First-principles data

r2SCAN predicts that the (110) surface of AgMnS2 in C2/m (ending in S over AgMn) has a μ_loc (topmost Mn atoms) of 3.61 Bohr magnetons.
r2SCAN gives a (110)-oriented surface of CuLa4LiO8 in Cmmm (terminated by a half layer of Li, with La beneath) a directionally averaged tensile surface stress of 0.4 N/m.
r2SCAN+rVV10 with HSE06 band edges predicts that F substituting for O (FO) in SrSn2Cl6·5H2O in C2/c (site 4e at 0 0.22 0.25, in equilibrium with the phases into which the crystal would decompose) has a defect formation energy of the +1 charge state for EF at the valence band edge of -0.18 eV and a defect formation energy of the -1 charge state for EF at the valence band edge of 4.17 eV.
r2SCAN with HSE06 band edges gives Sb substituting for Sn (SbSn) in Ga4S7Sn in Pc a photoluminescence linewidth at 300 K for recombination of a valence-band hole with the defect in charge state 0 of 0.54 eV.
r2SCAN predicts that a (001)-oriented surface of Ge3Ru2 in P-4c2 (terminated by 2 Ge, with Ru beneath, from the bulk band edges) has an ionization potential of 4.28 eV.
HSE06 gives Ni substituting for Mg (NiMg) in wurtzite MgTe a (1-/0) defect level above the top of the valence band of 1.85 eV and a (1-/0) defect level below the bottom of the conduction band of 1.52 eV.
r2SCAN+rVV10 with HSE06 band edges gives C substituting for O (CO) in HLiO3PTl in C2 (site 4c at 0.14 0.19 0.27) a (1-/0) defect level above the top of the valence band of 2.28 eV, a (1-/0) defect level below the bottom of the conduction band of 2.86 eV, a (2-/1-) defect level above the top of the valence band of 3.35 eV and a (2-/1-) defect level below the bottom of the conduction band of 1.79 eV.
r2SCAN with HSE06 band edges gives Al substituting for Si (AlSi) in X1-O5SiY2 (remark: further charges may be stable) a number of unpaired electrons in the 0 charge state of 1 and a number of unpaired electrons in the -1 charge state of 0.00.
DD-RSH-CAM predicts that a H interstitial (H_{i}) in AuI4NaO12 in P1 has a (0/1+) defect level above the top of the valence band of 3.05 eV, a (0/1+) defect level below the bottom of the conduction band of 1.77 eV, a (1-/0) defect level above the top of the valence band of 4.04 eV and a (1-/0) defect level below the bottom of the conduction band of 0.78 eV.
r2SCAN predicts that a (100)-oriented surface of La2P4Rh3Ru in P-4m2 (LaRuRhP2-terminated, with LaRh2P2 beneath) has a work function Φ of 3.96 eV.
r2SCAN predicts that a (101)-oriented surface of CaCu2F8 in I422 (F-terminated, with F beneath) has an occupied surface-state level above the bulk VBM of 0.64 eV and a directionally averaged tensile surface stress of 0.1 N/m.
r2SCAN+rVV10 gives a (20-1)-oriented surface of BaSe2 in C2/c (Se-terminated, with Ba beneath, from the bulk band edges) an electron affinity (EA) of 3.13 eV.